First-principles data

Task: estimate the G₀W₀@r2SCAN (with r2SCAN's spin-orbit coupling added) result for MgPoO3 (Pnma, #62).
Answer: calculated least direct gap by G0W0 with spin-orbit coupling 4.01 eV and calculated excess of the least direct gap over the band gap by G0W0 with spin-orbit coupling 0.07 eV

Q: What does G₀W₀@r2SCAN (with r2SCAN's spin-orbit coupling added) give for BiB3O6 (R-3, #148)?
A: The calculated least direct gap by G0W0 with spin-orbit coupling is 6.32 eV and the calculated excess of the least direct gap over the band gap by G0W0 with spin-orbit coupling is 0.08 eV.

Q: What does G₀W₀@r2SCAN (with r2SCAN's spin-orbit coupling added) give for K2PbO2 (P-1)?
A: The calculated least direct gap by G0W0 with spin-orbit coupling is 3.55 eV and the calculated excess of the least direct gap over the band gap by G0W0 with spin-orbit coupling is 0.00 eV.

Task: estimate the G₀W₀@r2SCAN (with r2SCAN's spin-orbit coupling added) result for BaPb4Cl10 (R-3m, #166).
Answer: calculated least direct gap by G0W0 with spin-orbit coupling 4.71 eV and calculated excess of the least direct gap over the band gap by G0W0 with spin-orbit coupling 0.05 eV

Task: estimate the G₀W₀@r2SCAN (with r2SCAN's spin-orbit coupling added) result for BiPO4 (P2_1/m, #11).
Answer: calculated least direct gap by G0W0 with spin-orbit coupling 5.71 eV and calculated excess of the least direct gap over the band gap by G0W0 with spin-orbit coupling 0.13 eV

Task: estimate the G₀W₀@r2SCAN (with r2SCAN's spin-orbit coupling added) result for Bi2Si3O9 (P6_3/m, #176).
Answer: calculated least direct gap by G0W0 with spin-orbit coupling 5.83 eV and calculated excess of the least direct gap over the band gap by G0W0 with spin-orbit coupling 0.00 eV

Q: What does G₀W₀@r2SCAN (with r2SCAN's spin-orbit coupling added) give for Sn(SO3)(SO4) (P3)?
A: The calculated least direct gap by G0W0 with spin-orbit coupling is 6.47 eV and the calculated excess of the least direct gap over the band gap by G0W0 with spin-orbit coupling is 0.03 eV.